Calculations on octafluorocyclobutane adsorbed on Si0.5Ge0.5(100)-(2×1), with one H on each dimer atom (coverage 0.82 per nm², intact) with r2SCAN+rVV10 (remark: one random arrangement of the alloy) yield a shortest nonbonded distance from adsorbate F to surface H of 2.61 Å.
Calculations on a free-standing (001) film of 12 cation layers cut from polar orthorhombic (Pca21) HfO2 (polar axis c, with 2 H2O taken up on each face and 1 × (H⁺ taken off on the positive face and H⁺ added on the negative face) per 26 Å² cell) with one-shot HSE06 on r2SCAN+rVV10 orbitals and geometries (remark: this method missed its lab check; sensitive to the arrangement of H; the k-mesh can miss a band edge) yield an ionisation energy (from the bulk band edge, polarization's positive face) of 7.10 eV and an ionisation energy (from the bulk band edge, polarization's negative face) of 5.79 eV.
With RPBE//r2SCAN+rVV10, we obtain for the etch step (*Si)GeH3 + HCl(g) → *SiH + GeH3Cl(g) (HCl breaking the last Ge-Si back bond) on Si(111) with every top Si atom bearing a single H (1.15 nm² slab cell) (remark: r2SCAN+rVV10 missed its lab check on barriers) an activation barrier (from the adsorbed state) of 1.82 eV, a transition-state energy (relative to the separated reactants) of 1.88 eV, a reverse barrier (from the adsorbed products) of 2.23 eV and an overall barrier (largest rise from any state to a later one, desorption included) of 1.88 eV.
With r2SCAN+rVV10, we obtain for a rearranged form of bare C54-TiSi2(001), after adsorbing 3.8 Cl per nm² (1.57 nm² slab cell) (remark: a rebuilt layer, which a real surface needn't reach; from a provisional projection) a mean Cl-Ti ICOHP (added Cl bonded to 1 Ti) of -4.62 eV and a mean Cl-Ti bond order ICOBI (added Cl bonded to 1 Ti) of 0.88.
With HSE06, we obtain for a C_{O} center in monoclinic ZrO2 (space group P21/c) (charge +2, spin 1, on the O site with 3 Zr at a mean 2.09 Å, about C1 symmetry, nucleus: Zr with 6 O at 2.09 to 2.26 Å and 1 C at 2.37 Å, 2.37 Å from the atom with the most spin) (remark: this charge is never the stable one; the ground state is unsure; the isotropic part is numerically unsure by about 3 MHz; the isotropic part lacks core polarization) a principal ⁹¹Zr hyperfine value (smallest in size) of -30.3 MHz, a principal ⁹¹Zr hyperfine value (middle in size) of -31.4 MHz and a principal ⁹¹Zr hyperfine value (largest in size) of -50.2 MHz.
Calculations on the mean line of the regular O atoms inside the amorphous SiO2 on the channel's lower face in a stack of La-doped HfO2/SiO2 dielectric stack on the (001) surface of silicon with r2SCAN ΔSCF on HSE06 geometries (remark: one small model of the interface; includes this model's interface dipole) yield a core-level O 1s binding energy (from the valence band maximum of Si, calibrated to one measured line) of 532.21 eV.
With TASK on r2SCAN geometries, we obtain for GaAs (F-43m) with Zn on 3.12% of the Ga sites (6.9×10²⁰ cm⁻³) (periodic array of neutral dopants, at the undoped r2SCAN lattice, no spin-orbit coupling) (remark: the same calculation in HSE06 missed its lab check) a theoretical change in the band gap (undoped host with as many holes in jellium) of 0.009 eV, a rise of the absorption edge (undoped host with as many holes in jellium) of 0.429 eV, an optical effective mass (undoped host with as many holes in jellium) of 0.402 m_e and a unscreened plasma energy (undoped host with as many holes in jellium) of 1.54 eV.
Calculations on the reaction [C4H7O2]* + HfCl4 → Cl* + [C4H7O2]HfCl3 at a full inhibitor layer of butanoic acid (bound by nPrCOOH + NH2* → C4H7O2* + NH3; 4.3 per nm²), less one molecule per cell, on amorphous Si3N4 film surface with NH2 and NH site densities of 4.3 and 4.3 nm⁻², respectively (1.16 nm² slab cell, gas phase at 10 Pa) with transition-state theory on ωB97M-V//r2SCAN+rVV10 (remark: not checked against measurements; an unconfirmed saddle; its edge-sharing tetrahedra may be unusually reactive; one patch of a glass that a learned potential made; the slab has a lower form; with estimated vibrations) yield a log10 of the net rate per site in s⁻¹, ignoring competing reactions (150 °C) of -10.9, a log10 of the net rate per site in s⁻¹, ignoring competing reactions (250 °C) of -6.3 and a log10 of the net rate per site in s⁻¹, ignoring competing reactions (350 °C) of -3.5.